Relaxed structures from a DFT study of these cases:
- an O vacancy with added NH near the interface of amorphous HfO2 on amorphous In2O3
- an O vacancy near the interface of amorphous HfO2 on amorphous In2O3

They can include metastable forms and reference structures, such as a clean host or a free molecule. Learned potentials proposed many of the starting structures, and made any amorphous part.

A periodic cell (HHf40In52NO157, charge +5, net moment 1 μB), relaxed in r2SCAN:
251
Lattice="11 0 0 0 11 0 0 0 26.2338" pbc="T T T"
Hf 7.733 8.09 0.222
Hf 5.788 5.318 0.295
O 9.562 7.143 0.263
O 5.807 9.377 0.322
O 10.982 4.561 0.42
In 1.877 5.595 0.435
O 4.031 6.245 0.431
In 9.794 0.209 0.646
O 1.028 0.828 0.56
O 7.7 0.888 0.748
O 2.718 3.617 0.982
In 4.088 8.171 1.114
O 2.706 9.684 1.08
In 5.714 0.265 1.423
In 0.745 2.872 1.369
O 6.717 6.936 1.542
O 3.789 1.232 1.598
O 8.665 9.359 1.662
In 10.826 8.277 1.807
O 9.893 1.974 1.912
O 1.66 7.194 1.938
In 7.898 2.808 2.025
O 5.646 4.481 2.096
In 2.115 0.154 2.425
O 6.112 1.931 2.684
In 4.218 3.025 2.683
O 1.006 4.723 2.9
O 0.255 10.121 3.044
O 8.233 4.617 3.163
O 4.357 7.395 3.179
O 1.357 1.937 3.293
In 6.356 6.01 3.367
In 7.548 9.262 3.358
O 5.656 10.191 3.372
In 10.153 5.336 3.543
In 2.415 6.354 3.655
O 10.153 7.444 3.679
In 10.32 1.459 3.946
O 8.284 1.899 4.11
O 3.516 4.512 4.151
O 7.207 7.581 4.437
O 2.768 10.537 4.511
In 6.37 0.989 4.64
In 1.609 3.581 4.622
In 4.248 8.966 4.584
O 4.358 2.028 4.655
O 10.432 3.447 4.898
In 0.872 9.537 4.967
O 2.327 7.961 5.142
O 7.85 10.349 5.121
In 8.174 3.719 5.229
O 6.316 5.081 5.283
O 1.275 5.569 5.54
In 9.03 7.589 5.52
O 10.84 0.468 5.698
O 9.191 5.556 5.665
In 4.784 3.747 5.824
In 3.291 0.896 6.118
O 6.734 2.551 6.215
O 5.275 0.031 6.402
O 1.941 2.596 6.43
O 4.779 8.091 6.436
O 10.476 8.873 6.461
In 9.142 10.599 6.667
In 10.757 4.816 6.835
In 6.058 6.475 6.839
In 2.578 6.676 6.871
O 7.69 8.052 7.096
O 4.189 5.324 7.252
In 0.471 1.643 7.533
O 4.292 2.444 7.491
In 6.065 9.471 7.488
O 2.059 10.913 7.624
O 9.906 3.097 7.712
In 6.139 1.542 7.964
O 1.526 4.979 8.149
O 7.603 10.931 8.21
O 10.328 0.122 8.389
O 7.095 5.59 8.45
O 1.635 7.655 8.449
In 3.012 3.658 8.529
O 9.76 5.951 8.504
In 0.55 9.38 8.493
In 8.207 7.369 9.036
O 6.04 8.215 9.1
O 1.655 2.158 9.416
O 4.917 0.506 9.489
O 6.896 2.747 9.52
In 9.034 3.873 9.452
In 0.568 6.159 9.54
In 2.857 0.386 9.569
O 9.698 8.829 9.638
In 8.901 0.089 9.92
In 6.132 4.688 9.962
O 4.26 3.81 10.271
O 1.517 10.017 10.351
O 10.716 4.532 10.585
O 9.513 1.98 10.659
In 5.288 1.961 11.011
In 5.464 7.907 10.974
In 0.522 2.705 11.167
O 7.707 7.556 11.215
O 7.907 4.488 11.278
O 0.477 7.062 11.391
O 3.462 7.334 11.367
O 5.668 5.915 11.622
O 3.411 1.195 11.72
In 9.652 8.268 11.727
In 1.882 8.574 11.76
O 8.936 10.308 11.885
O 1.954 4.221 12.024
In 3.711 5.292 12.047
O 6.864 1.252 12.079
H 3.537 0.361 12.213
In 8.345 2.755 12.414
O 5.485 9.451 12.551
In 7.584 6.002 12.742
In 0.141 5.39 12.757
O 0.854 1.478 12.884
O 4.626 3.534 13.086
O 10.199 3.6 13.058
O 0.236 9.023 13.149
O 3.324 9.727 13.06
O 9.46 6.824 13.315
In 7.33 10.611 13.265
In 2.818 2.527 13.404
N 4.461 9.146 13.394
In 10.396 10.906 13.377
O 9.064 1.45 13.974
O 7.21 3.574 14.204
O 3.875 5.993 14.196
O 1.48 3.776 14.518
O 6.452 6.238 14.49
O 8.818 9.442 14.52
O 0.744 6.339 14.578
O 3.561 1.03 14.711
Hf 10.975 2.521 14.706
Hf 5.372 4.306 14.839
Hf 10.484 7.95 15.033
O 6.802 0.368 15.117
Hf 4.65 7.786 15.146
In 2.198 10.498 15.079
O 0.356 0.433 15.212
Hf 2.311 5.415 15.549
O 1.333 8.664 15.539
Hf 7.876 2.212 15.662
O 9.572 3.532 15.718
O 6.395 8.468 15.734
O 3.592 3.832 15.897
O 3.916 9.605 16.008
Hf 4.925 0.621 16.238
O 9.251 6.421 16.167
O 5.862 2.588 16.254
Hf 7.301 6.8 16.489
O 3.366 7.044 16.499
Hf 8.089 10.017 16.456
O 9.077 0.796 16.58
O 0.806 2.349 16.683
O 5.76 5.392 16.669
O 10.037 9.213 16.783
Hf 9.373 4.647 17.356
O 1.657 4.964 17.367
Hf 2.2 8.442 17.432
Hf 0.015 0.7 17.483
O 6.26 10.669 17.451
O 7.974 3.175 17.552
O 3.65 1.128 17.65
Hf 2.517 3.04 17.694
O 7.849 8.316 17.733
O 1.562 10.381 17.663
Hf 6.207 4.003 18.032
O 0.617 7.403 18.064
O 7.684 5.602 18.235
O 4.365 3.44 18.523
O 10.582 4.399 18.829
Hf 9.918 8.561 18.807
O 8.518 10.32 18.77
O 1.46 1.57 18.987
O 10.02 1.567 19.05
Hf 6.579 9.636 19.129
O 3.1 9.021 19.168
O 5.824 7.808 19.297
Hf 2.923 0.106 19.41
Hf 1.189 5.76 19.393
O 3.108 6.263 19.506
O 2.111 3.821 19.627
O 9.011 7.21 19.905
O 4.96 10.631 19.916
O 6.113 4.449 20.064
O 10.58 9.886 20.142
Hf 0.212 2.871 20.176
Hf 7.129 6.383 20.25
Hf 8.909 0.569 20.434
Hf 4.097 3.609 20.525
Hf 4.012 7.644 20.466
O 7.194 1.76 20.588
O 0.468 7.371 20.578
O 3.686 1.64 20.751
O 7.215 10.2 21.032
O 0.287 4.849 21.184
O 8.439 5.085 21.242
O 1.932 10.713 21.216
O 9.559 2.44 21.374
Hf 5.629 0.728 21.549
O 5.455 6.655 21.451
Hf 0.85 9.046 21.69
Hf 7.455 3.455 21.841
Hf 9.9 6.476 21.838
O 3.19 4.669 21.944
O 1.08 2.403 21.999
O 7.788 7.529 22.006
O 2.769 8.047 21.984
O 5.37 2.808 22.136
O 9.352 0.062 22.353
O 10.015 8.476 22.589
O 4.251 10.88 22.73
Hf 2.464 1.018 22.835
Hf 8.065 9.51 22.885
Hf 1.326 4.383 23.014
O 6.44 4.785 23.133
O 0.707 6.433 23.136
Hf 10.218 1.737 23.315
Hf 6.411 6.809 23.363
O 6.782 0.324 23.493
O 8.206 2.791 23.549
Hf 4.436 4.362 23.596
O 6.154 8.839 23.61
O 2.984 2.788 23.792
O 1.162 9.017 23.781
O 0.81 0.564 23.87
O 9.303 6.221 23.885
O 4.502 6.418 23.861
Hf 2.599 7.28 23.95
O 10.774 3.6 24.018
O 2.499 5.181 24.497
Hf 5.017 10.268 24.534
Hf 10.479 7.834 24.66
O 8.596 8.963 24.772
O 3.146 0.401 24.851
O 9.316 1.09 25.031
O 3.518 8.851 24.965
Hf 7.39 1.747 25.094
In 9.412 4.698 25.317
O 6.918 6.548 25.326
O 5.043 3.769 25.44
Hf 1.728 10.112 25.506
O 5.484 1.035 25.605
O 1.278 7.32 25.568
In 3.566 2.202 25.864
O 7.759 3.668 26.214
O 10.861 9.482 26.217

A periodic cell (HHf40In52NO157, charge +5, net moment 1 μB), relaxed in r2SCAN:
251
Lattice="11 0 0 0 11 0 0 0 26.2338" pbc="T T T"
Hf 7.734 8.091 0.224
Hf 5.744 5.343 0.294
O 9.555 7.154 0.28
O 5.807 9.394 0.316
O 10.968 4.555 0.388
O 1.036 0.827 0.545
In 1.851 5.602 0.457
O 3.993 6.268 0.455
In 9.8 0.204 0.638
O 7.703 0.874 0.742
O 2.714 3.619 0.969
In 4.116 8.194 1.133
O 2.711 9.686 1.079
In 0.739 2.872 1.334
In 5.718 0.281 1.417
O 6.663 6.98 1.543
O 3.793 1.236 1.584
O 8.665 9.366 1.667
In 10.801 8.296 1.816
O 9.892 1.98 1.887
In 7.905 2.814 2.006
O 1.627 7.22 1.95
O 5.637 4.516 2.102
In 2.122 0.16 2.417
In 4.211 3.045 2.65
O 6.115 1.961 2.667
O 0.992 4.741 2.858
O 0.245 10.149 3.04
O 8.22 4.641 3.158
O 4.348 7.439 3.214
O 1.357 1.952 3.259
In 6.342 6.05 3.371
In 7.555 9.302 3.369
O 5.657 10.222 3.379
In 10.155 5.371 3.545
In 2.411 6.39 3.649
O 10.12 7.473 3.694
In 10.335 1.469 3.916
O 8.297 1.877 4.096
O 3.495 4.553 4.111
O 7.184 7.623 4.443
O 2.766 10.553 4.51
In 6.356 1.017 4.634
O 4.329 2.065 4.609
In 1.602 3.597 4.576
In 4.256 9.007 4.63
O 10.41 3.474 4.852
In 0.867 9.551 4.96
In 8.156 3.739 5.177
O 2.327 7.976 5.167
O 7.828 10.342 5.164
O 6.287 5.169 5.32
O 1.194 5.587 5.486
In 8.996 7.62 5.546
O 10.907 0.507 5.674
O 9.159 5.574 5.689
In 4.748 3.799 5.771
In 3.304 0.946 6.099
O 6.69 2.619 6.124
O 5.286 0.128 6.425
O 1.942 2.634 6.388
O 10.444 8.921 6.446
O 4.789 8.271 6.539
In 9.194 10.73 6.626
In 10.724 4.756 6.788
In 5.938 6.564 6.831
In 2.438 6.663 6.864
O 7.638 8.019 7.13
O 4.083 5.377 7.166
O 4.288 2.548 7.453
In 6.172 9.597 7.512
In 0.549 1.647 7.563
O 2.115 10.963 7.635
O 9.977 3.047 7.69
In 6.15 1.693 7.962
O 7.681 0.153 8.103
O 1.448 4.988 8.134
O 10.36 0.143 8.404
O 1.497 7.635 8.433
In 3.027 3.74 8.535
In 0.578 9.439 8.498
O 9.517 5.856 8.585
O 6.304 6.405 8.907
O 7.123 3.114 9.144
In 8.198 7.508 9.094
O 1.706 2.205 9.43
In 9.12 3.763 9.472
In 0.414 6.155 9.51
O 6.49 9.112 9.495
In 2.934 0.449 9.574
O 4.951 0.848 9.559
O 9.773 8.848 9.673
In 8.848 0.028 9.902
In 6.224 4.727 10.046
O 4.305 3.88 10.275
O 1.627 10.024 10.307
O 10.766 4.481 10.595
O 9.533 1.915 10.678
In 5.545 7.811 10.72
In 0.558 2.652 11.205
O 3.513 7.294 11.155
O 7.811 7.47 11.245
In 5.149 2.082 11.264
O 7.929 4.456 11.347
O 0.502 7.019 11.39
O 5.699 5.945 11.734
In 1.937 8.525 11.658
O 3.308 1.169 11.773
In 9.695 8.252 11.771
O 8.916 10.284 11.894
O 6.872 1.275 11.995
In 3.726 5.313 12.008
O 1.996 4.186 12.082
H 3.429 0.329 12.255
In 8.376 2.723 12.433
O 5.489 9.372 12.497
In 0.177 5.356 12.782
In 7.616 5.997 12.786
O 0.84 1.442 12.933
O 4.655 3.446 13.043
O 3.328 9.626 13.012
O 10.22 3.57 13.064
O 0.303 9.02 13.125
In 7.276 10.591 13.192
N 4.5 9.054 13.331
O 9.508 6.796 13.365
In 10.364 10.854 13.416
In 2.795 2.547 13.5
O 9.061 1.42 13.989
O 7.203 3.515 14.219
O 3.895 5.937 14.172
O 6.47 6.193 14.535
O 8.854 9.396 14.51
O 1.425 3.772 14.559
O 0.785 6.326 14.594
O 3.565 0.973 14.675
Hf 10.955 2.471 14.727
Hf 5.391 4.266 14.836
In 2.205 10.412 14.914
O 6.791 0.308 15.071
Hf 4.678 7.743 15.111
Hf 10.488 7.906 15.054
O 0.384 0.38 15.236
Hf 2.333 5.388 15.556
O 1.326 8.653 15.557
Hf 7.863 2.151 15.675
O 9.543 3.489 15.721
O 6.411 8.429 15.727
O 3.591 3.759 15.826
O 3.906 9.569 15.962
Hf 4.906 0.557 16.222
O 9.246 6.372 16.188
O 5.855 2.525 16.258
Hf 8.09 9.955 16.433
Hf 7.297 6.75 16.512
O 3.392 7.017 16.472
O 9.077 0.737 16.569
O 0.792 2.32 16.693
O 5.758 5.314 16.675
O 10.029 9.155 16.793
Hf 9.361 4.593 17.365
O 1.712 4.925 17.377
Hf 2.223 8.427 17.418
O 6.266 10.628 17.427
Hf 0.02 0.652 17.48
O 3.628 1.07 17.628
O 7.972 3.11 17.571
Hf 2.509 2.986 17.702
O 7.841 8.275 17.738
O 1.515 10.312 17.775
Hf 6.206 3.937 18.044
O 0.649 7.368 18.057
O 7.677 5.547 18.247
O 4.359 3.383 18.52
O 10.602 4.369 18.814
Hf 9.94 8.528 18.822
O 8.523 10.281 18.768
O 1.471 1.547 18.985
O 10.028 1.53 19.046
Hf 6.584 9.61 19.119
O 3.158 8.977 19.152
O 5.835 7.779 19.314
Hf 2.924 0.063 19.411
Hf 1.203 5.733 19.387
O 3.127 6.21 19.526
O 2.112 3.788 19.633
O 9.017 7.169 19.899
O 4.972 10.633 19.894
O 6.101 4.417 20.068
Hf 0.214 2.843 20.172
O 10.554 9.857 20.178
Hf 7.129 6.352 20.251
Hf 8.916 0.533 20.43
Hf 4.089 3.586 20.524
Hf 4.019 7.604 20.476
O 7.198 1.737 20.585
O 0.468 7.357 20.564
O 3.678 1.615 20.761
O 7.212 10.174 21.028
O 0.288 4.829 21.177
O 8.438 5.056 21.248
O 1.935 10.675 21.21
O 9.563 2.411 21.367
Hf 5.63 0.708 21.538
O 5.462 6.619 21.466
Hf 0.848 9.018 21.701
Hf 7.455 3.426 21.841
Hf 9.902 6.452 21.835
O 3.194 4.651 21.948
O 1.085 2.379 21.993
O 7.791 7.505 22
O 2.771 8.015 21.99
O 5.37 2.784 22.136
O 9.345 0.041 22.358
O 10.013 8.45 22.597
O 4.256 10.85 22.719
Hf 2.476 0.998 22.822
Hf 8.062 9.488 22.88
Hf 1.331 4.368 23.011
O 6.447 4.757 23.146
O 0.701 6.412 23.134
Hf 10.228 1.709 23.303
Hf 6.429 6.782 23.37
O 6.786 0.299 23.49
O 8.219 2.777 23.548
Hf 4.44 4.345 23.597
O 6.157 8.812 23.613
O 2.985 2.77 23.788
O 1.162 8.99 23.785
O 0.82 0.535 23.855
O 9.29 6.205 23.887
O 4.518 6.396 23.888
O 10.78 3.572 24.005
Hf 2.605 7.26 23.961
O 2.498 5.168 24.495
Hf 5.023 10.255 24.53
Hf 10.474 7.816 24.665
O 3.152 0.385 24.839
O 8.594 8.95 24.772
O 9.326 1.072 25.023
O 3.521 8.837 24.965
Hf 7.398 1.724 25.086
In 9.396 4.651 25.28
O 6.923 6.535 25.342
O 5.023 3.778 25.457
Hf 1.733 10.098 25.5
O 5.485 1.037 25.59
O 1.272 7.305 25.569
In 3.559 2.192 25.852
O 7.76 3.636 26.201
O 10.865 9.479 26.213

A periodic cell (HHf40In52NO157, charge +6), relaxed in r2SCAN:
251
Lattice="11 0 0 0 11 0 0 0 26.2338" pbc="T T T"
Hf 7.726 8.086 0.235
Hf 5.766 5.322 0.295
O 9.553 7.151 0.281
O 5.796 9.375 0.323
O 10.968 4.554 0.392
O 4.008 6.246 0.443
O 1.024 0.819 0.543
In 1.858 5.592 0.451
In 9.789 0.197 0.638
O 7.695 0.874 0.74
O 2.714 3.61 0.96
In 4.082 8.173 1.121
O 2.703 9.687 1.07
In 0.738 2.863 1.323
In 5.716 0.264 1.424
O 6.692 6.936 1.538
O 3.796 1.229 1.581
O 8.654 9.363 1.68
In 10.808 8.284 1.81
O 9.889 1.976 1.884
O 1.653 7.221 1.937
In 7.902 2.796 2.009
O 5.643 4.493 2.1
In 2.123 0.154 2.412
In 4.214 3.031 2.65
O 6.119 1.943 2.68
O 1.001 4.738 2.853
O 0.239 10.145 3.037
O 1.363 1.946 3.247
O 8.225 4.607 3.163
O 4.356 7.42 3.199
In 6.344 6.03 3.369
In 7.558 9.299 3.393
O 5.66 10.213 3.388
In 10.156 5.351 3.532
In 2.415 6.373 3.639
O 10.151 7.456 3.693
In 10.349 1.448 3.904
O 8.307 1.82 4.118
O 3.503 4.541 4.109
O 7.21 7.596 4.432
O 2.764 10.54 4.505
In 6.346 1.006 4.644
O 4.323 2.052 4.61
In 1.612 3.584 4.565
In 4.248 8.989 4.607
O 10.42 3.452 4.842
In 0.867 9.528 4.947
In 8.166 3.707 5.175
O 2.329 7.96 5.159
O 7.773 10.287 5.239
O 6.29 5.146 5.313
O 1.204 5.571 5.481
In 9.017 7.594 5.54
O 10.923 0.493 5.67
O 9.169 5.548 5.68
In 4.751 3.782 5.772
In 3.3 0.93 6.095
O 6.692 2.607 6.131
O 5.28 0.137 6.438
O 1.949 2.627 6.384
O 10.452 8.91 6.447
O 4.809 8.258 6.506
In 9.211 10.733 6.617
In 10.736 4.725 6.766
In 5.941 6.546 6.81
In 2.438 6.652 6.857
O 7.648 7.965 7.121
O 4.085 5.369 7.169
In 6.224 9.582 7.426
O 4.292 2.538 7.46
In 0.561 1.639 7.558
O 2.123 10.95 7.645
O 9.982 3.029 7.686
In 6.147 1.667 7.966
O 7.697 0.141 8.106
O 1.444 4.978 8.128
O 10.378 0.135 8.401
In 3.033 3.739 8.527
O 1.529 7.631 8.451
In 0.592 9.43 8.49
O 9.506 5.837 8.578
O 6.293 6.378 8.901
In 8.206 7.495 9.081
O 7.135 3.078 9.156
O 1.716 2.204 9.424
O 6.443 9.104 9.44
In 9.126 3.759 9.459
In 0.401 6.151 9.486
In 2.944 0.448 9.571
O 4.956 0.85 9.583
O 9.778 8.83 9.659
In 8.873 0.051 9.888
In 6.221 4.688 10.034
O 4.294 3.875 10.286
O 1.622 10.038 10.332
O 10.761 4.488 10.6
In 5.522 7.738 10.584
O 9.554 1.929 10.679
In 0.582 2.674 11.186
O 7.777 7.5 11.228
In 5.157 2.073 11.282
O 7.93 4.478 11.337
O 3.532 7.352 11.251
O 0.481 7.01 11.366
O 5.683 5.941 11.702
In 1.889 8.513 11.652
O 3.3 1.193 11.782
In 9.679 8.247 11.757
O 9.009 10.301 11.874
O 6.9 1.284 11.998
In 3.723 5.309 12.021
O 1.988 4.205 12.107
H 3.397 0.358 12.271
In 8.392 2.754 12.426
O 5.507 9.534 12.607
In 0.153 5.364 12.768
In 7.6 6.023 12.764
O 0.854 1.489 12.922
O 3.423 9.641 13.015
O 4.653 3.448 13.056
O 10.211 3.582 13.09
O 0.315 8.977 13.127
N 4.535 9.142 13.294
In 7.483 10.715 13.261
In 10.506 10.875 13.334
O 9.496 6.811 13.352
In 2.796 2.539 13.522
O 9.057 1.383 13.96
O 7.207 3.526 14.215
O 3.89 5.966 14.177
O 6.472 6.204 14.52
O 8.875 9.411 14.53
O 1.426 3.752 14.589
O 0.775 6.321 14.575
O 3.538 0.953 14.701
Hf 10.944 2.473 14.739
Hf 5.397 4.288 14.832
Hf 10.514 7.924 15.047
O 6.809 0.344 15.099
Hf 4.682 7.746 15.148
O 0.321 0.385 15.222
In 2.173 10.511 15.37
Hf 2.322 5.385 15.546
O 1.363 8.598 15.603
Hf 7.868 2.188 15.686
O 9.546 3.504 15.73
O 6.43 8.432 15.733
O 3.598 3.776 15.826
O 4.036 9.588 15.87
Hf 4.953 0.6 16.218
O 9.267 6.402 16.184
O 5.861 2.559 16.258
Hf 8.1 9.979 16.448
Hf 7.315 6.765 16.501
O 3.397 7.021 16.501
O 9.064 0.775 16.59
O 0.782 2.266 16.707
O 5.756 5.35 16.666
O 10.067 9.25 16.825
Hf 9.363 4.618 17.37
O 1.674 4.918 17.357
O 6.268 10.642 17.438
Hf 10.971 0.611 17.517
Hf 2.174 8.296 17.513
O 3.635 1.081 17.611
O 7.963 3.145 17.573
O 1.613 10.321 17.607
Hf 2.493 2.99 17.697
O 7.868 8.293 17.732
Hf 6.195 3.971 18.042
O 0.547 7.323 18.065
O 7.676 5.574 18.244
O 4.348 3.396 18.516
O 10.583 4.355 18.824
Hf 9.893 8.531 18.819
O 8.509 10.3 18.782
O 1.46 1.52 18.994
O 10.012 1.539 19.054
Hf 6.574 9.617 19.127
O 3.096 9.018 19.175
O 5.818 7.788 19.291
Hf 2.935 0.082 19.417
Hf 1.157 5.714 19.415
O 3.039 6.351 19.389
O 2.109 3.793 19.625
O 8.984 7.189 19.922
O 4.966 10.618 19.908
O 6.088 4.426 20.064
O 10.613 9.869 20.1
Hf 0.208 2.83 20.184
Hf 7.111 6.36 20.264
Hf 8.886 0.558 20.44
Hf 4.096 3.562 20.529
Hf 3.998 7.624 20.461
O 7.184 1.746 20.587
O 0.448 7.339 20.58
O 3.681 1.604 20.76
O 7.207 10.178 21.034
O 0.275 4.813 21.184
O 8.429 5.058 21.24
O 1.936 10.682 21.217
O 9.552 2.416 21.375
O 5.432 6.639 21.449
Hf 5.633 0.699 21.564
Hf 0.843 9.021 21.688
Hf 9.884 6.453 21.849
Hf 7.447 3.436 21.85
O 3.192 4.665 21.914
O 1.079 2.372 21.993
O 7.772 7.503 22.015
O 2.751 8.015 21.973
O 5.365 2.782 22.141
O 9.356 0.032 22.341
O 10.003 8.454 22.584
O 4.247 10.847 22.727
Hf 2.465 0.992 22.83
Hf 8.06 9.488 22.888
Hf 1.326 4.358 23.013
O 6.428 4.775 23.124
O 0.696 6.404 23.132
Hf 10.217 1.707 23.312
Hf 6.397 6.799 23.375
O 6.781 0.312 23.48
O 8.21 2.79 23.555
Hf 4.426 4.352 23.592
O 6.147 8.828 23.609
O 2.977 2.777 23.771
O 1.15 8.992 23.777
O 0.809 0.537 23.865
O 9.292 6.203 23.893
O 4.492 6.406 23.867
O 10.778 3.568 24.009
Hf 2.584 7.26 23.952
O 2.496 5.164 24.488
Hf 5.007 10.248 24.541
Hf 10.466 7.817 24.668
O 3.142 0.391 24.841
O 8.586 8.947 24.774
O 9.308 1.063 25.018
O 3.506 8.838 24.96
Hf 7.384 1.731 25.09
In 9.396 4.654 25.289
O 6.911 6.542 25.332
O 5.034 3.767 25.435
Hf 1.718 10.104 25.497
O 5.481 1.024 25.594
O 1.265 7.299 25.567
In 3.567 2.192 25.848
O 7.75 3.644 26.207
O 10.855 9.473 26.212

A periodic cell (HHf40In52NO157, charge +4), relaxed in r2SCAN:
251
Lattice="11 0 0 0 11 0 0 0 26.2338" pbc="T T T"
Hf 7.738 8.099 0.213
Hf 5.725 5.361 0.287
O 9.553 7.157 0.275
O 5.814 9.411 0.311
O 10.967 4.556 0.385
O 1.044 0.832 0.549
In 1.844 5.611 0.456
O 3.98 6.287 0.459
In 9.808 0.212 0.635
O 7.708 0.876 0.74
O 2.713 3.628 0.973
In 4.144 8.209 1.146
O 2.717 9.683 1.086
In 0.74 2.881 1.348
In 5.719 0.294 1.415
O 6.638 7.014 1.544
O 3.789 1.242 1.586
O 8.669 9.368 1.66
In 10.792 8.304 1.821
O 9.895 1.982 1.89
In 7.908 2.824 2.002
O 1.601 7.211 1.959
O 5.63 4.531 2.093
In 2.121 0.161 2.421
O 6.112 1.974 2.659
In 4.208 3.052 2.652
O 0.984 4.734 2.863
O 0.25 10.146 3.045
O 8.218 4.656 3.152
O 4.341 7.447 3.221
O 1.353 1.951 3.27
In 6.353 6.052 3.366
In 7.553 9.296 3.358
O 5.656 10.224 3.369
In 10.155 5.378 3.557
In 2.409 6.395 3.652
O 10.089 7.478 3.689
In 10.324 1.471 3.925
O 8.289 1.904 4.078
O 3.488 4.553 4.112
O 7.164 7.632 4.451
O 2.768 10.557 4.514
In 6.362 1.017 4.629
O 4.333 2.064 4.609
In 1.592 3.6 4.589
In 4.259 9.013 4.644
O 10.401 3.48 4.856
In 0.867 9.563 4.974
O 7.867 10.373 5.116
In 8.153 3.746 5.18
O 2.323 7.98 5.167
O 6.289 5.164 5.312
O 1.185 5.591 5.488
In 8.983 7.63 5.55
O 10.891 0.508 5.68
O 9.152 5.583 5.688
In 4.748 3.798 5.772
In 3.307 0.946 6.107
O 6.692 2.611 6.123
O 5.287 0.105 6.41
O 1.94 2.628 6.391
O 10.439 8.921 6.444
O 4.774 8.258 6.552
In 9.178 10.714 6.64
In 10.714 4.779 6.81
In 5.947 6.561 6.828
In 2.446 6.662 6.866
O 7.635 8.053 7.132
O 4.088 5.372 7.156
O 4.29 2.542 7.448
In 0.541 1.644 7.568
In 6.131 9.592 7.562
O 2.109 10.959 7.631
O 9.976 3.052 7.688
In 6.152 1.692 7.965
O 7.667 0.141 8.113
O 1.461 4.984 8.136
O 10.347 0.142 8.408
O 1.475 7.63 8.408
In 3.026 3.725 8.543
In 0.564 9.434 8.513
O 9.541 5.864 8.573
O 6.349 6.365 8.872
O 7.125 3.114 9.135
In 8.188 7.502 9.101
O 1.702 2.192 9.433
O 4.943 0.828 9.542
In 9.118 3.762 9.476
In 0.434 6.152 9.524
O 6.486 9.075 9.514
In 2.921 0.428 9.588
O 9.758 8.854 9.681
In 8.838 0.015 9.922
In 6.224 4.726 10.051
O 4.311 3.86 10.268
O 1.622 9.993 10.301
O 10.768 4.474 10.585
O 9.529 1.907 10.675
In 5.537 7.837 10.817
O 3.493 7.234 11.081
In 0.546 2.643 11.214
O 7.827 7.44 11.248
In 5.142 2.063 11.262
O 7.934 4.441 11.344
O 0.508 7.02 11.399
O 5.706 5.926 11.742
In 1.97 8.51 11.684
O 3.315 1.122 11.771
In 9.694 8.249 11.785
O 8.879 10.275 11.916
O 6.874 1.27 11.978
In 3.726 5.298 12.004
O 1.996 4.164 12.062
H 3.441 0.279 12.257
In 8.372 2.709 12.437
O 5.513 9.306 12.485
In 0.185 5.353 12.791
In 7.623 5.973 12.797
O 0.836 1.426 12.936
O 4.657 3.412 13.035
O 3.272 9.61 13.005
O 10.226 3.565 13.051
O 0.273 9.015 13.137
In 7.171 10.542 13.162
O 9.51 6.775 13.372
N 4.481 8.962 13.369
In 2.789 2.53 13.482
In 10.316 10.835 13.461
O 9.075 1.442 14.005
O 7.204 3.526 14.217
O 3.906 5.855 14.162
O 1.431 3.774 14.543
O 6.454 6.202 14.534
O 8.868 9.379 14.525
O 0.796 6.336 14.594
O 3.578 0.987 14.674
Hf 10.963 2.471 14.725
Hf 5.374 4.253 14.837
In 2.225 10.393 14.803
Hf 4.703 7.759 15.013
O 6.791 0.307 15.058
Hf 10.486 7.912 15.062
O 0.409 0.385 15.242
Hf 2.345 5.395 15.549
O 1.297 8.694 15.56
Hf 7.86 2.144 15.671
O 9.548 3.494 15.719
O 6.429 8.446 15.7
O 3.584 3.744 15.853
O 3.841 9.592 16.052
Hf 4.885 0.519 16.217
O 9.226 6.374 16.19
O 5.858 2.519 16.263
O 3.382 7.033 16.397
Hf 8.086 9.944 16.425
Hf 7.274 6.758 16.508
O 9.077 0.731 16.567
O 0.796 2.334 16.694
O 5.764 5.295 16.675
O 10.019 9.147 16.811
Hf 9.358 4.599 17.357
O 1.728 4.934 17.38
Hf 2.271 8.471 17.369
O 6.277 10.633 17.429
Hf 0.025 0.658 17.467
O 3.624 1.069 17.633
O 7.982 3.107 17.572
Hf 2.52 2.99 17.689
O 7.821 8.277 17.743
O 1.466 10.299 17.857
Hf 6.212 3.923 18.038
O 0.687 7.38 18.044
O 7.671 5.546 18.25
O 4.366 3.376 18.527
O 10.606 4.382 18.807
Hf 9.981 8.532 18.831
O 8.533 10.277 18.78
O 10.033 1.533 19.044
O 1.475 1.561 18.988
O 3.178 8.974 19.149
Hf 6.594 9.614 19.114
O 5.838 7.785 19.326
Hf 2.919 0.066 19.404
Hf 1.218 5.748 19.358
O 3.151 6.189 19.546
O 2.115 3.797 19.632
O 9.032 7.168 19.89
O 4.976 10.647 19.888
O 6.108 4.418 20.07
Hf 0.22 2.856 20.159
Hf 7.136 6.354 20.236
O 10.543 9.865 20.215
Hf 8.927 0.532 20.429
Hf 4.086 3.6 20.519
O 0.472 7.379 20.549
Hf 4.025 7.606 20.474
O 7.204 1.742 20.587
O 3.677 1.625 20.768
O 7.21 10.184 21.033
O 0.293 4.848 21.172
O 1.941 10.679 21.216
O 8.439 5.066 21.254
O 9.571 2.42 21.363
Hf 5.627 0.717 21.524
O 5.471 6.615 21.47
Hf 0.855 9.025 21.705
Hf 7.456 3.432 21.835
Hf 9.908 6.463 21.822
O 1.089 2.392 21.991
O 3.196 4.66 21.956
O 7.798 7.519 21.992
O 2.78 8.017 21.996
O 5.372 2.794 22.137
O 9.341 0.055 22.368
O 10.019 8.459 22.602
O 4.264 10.86 22.721
Hf 2.48 1.008 22.818
Hf 8.063 9.496 22.877
Hf 1.331 4.383 23.001
O 0.703 6.428 23.131
O 6.455 4.755 23.159
Hf 10.235 1.721 23.297
Hf 6.443 6.782 23.361
O 6.792 0.298 23.504
O 8.221 2.778 23.542
Hf 4.446 4.347 23.595
O 6.163 8.811 23.621
O 2.991 2.775 23.792
O 1.17 8.999 23.789
O 0.825 0.545 23.852
O 9.288 6.215 23.882
O 4.531 6.397 23.899
O 10.781 3.588 23.998
Hf 2.616 7.266 23.963
O 2.497 5.177 24.494
Hf 5.032 10.266 24.527
Hf 10.479 7.823 24.66
O 3.156 0.388 24.842
O 8.6 8.962 24.773
O 9.339 1.088 25.026
O 3.529 8.844 24.965
Hf 7.406 1.726 25.082
In 9.396 4.659 25.275
O 6.928 6.537 25.345
O 5.014 3.791 25.463
Hf 1.743 10.098 25.504
O 5.486 1.053 25.591
O 1.276 7.314 25.568
In 3.555 2.198 25.853
O 7.767 3.637 26.197
O 10.871 9.484 26.215
